DFT results

Task: estimate the HSE06 on r2SCAN geometries (VASP) result for Se on P's site at the coherent twin boundary on (111) in GaP (F-43m) (a rotation twin, charge +1) (remark: not checked against measurements; uncertain by about 0.005 eV from the potential step across the fault).
Answer: segregation energy (on the site nearest the fault plane, negative if bound, from the side of the polar fault on which the guest's energy is lower) -0.022 eV

Task: estimate the RPBE on r2SCAN+rVV10 geometries result for a single Ca adatom on freestanding graphene with a divacancy passivated by 4 H atoms, one per edge atom (remark: the same calculation in r2SCAN+rVV10 missed its lab check).
Answer: binding energy (at its deepest site, against the free atom, positive if bound) 0.76 eV, energy relative to the free atom (at the transition state for passing through) 1.10 eV, energy relative to an adatom on the pristine sheet (at its deepest site) -0.40 eV and energy relative to an adatom on the pristine sheet (at the transition state for passing through) 1.45 eV